DFT results

When a Ga atom (bonded to 5 O; 3.00 Å from the defect) at an O vacancy holding two H (charge 0; as two H on metals; the missing O was bonded to 1 In and 2 Ga; nearest metals Ga at 2.0 Å, In at 2.0 Å, Ga at 2.4 Å, Ga at 3.0 Å and Ga at 3.2 Å) in amorphous In-Ga mixed oxide with a molar In-to-Ga ratio of 1:5 is calculated with r²SCAN (remark: not checked against measurements; a learned potential made the glass; with the core hole its sign may differ), the Ga 1s XPS binding energy shift (initial-state approximation) referenced to the mean of all Ga sites in the defect-free film is 0.30 eV and the initial-state Ga 1s core-level shift (CLS) from the same atom's binding energy in the pristine structure is 0.09 eV.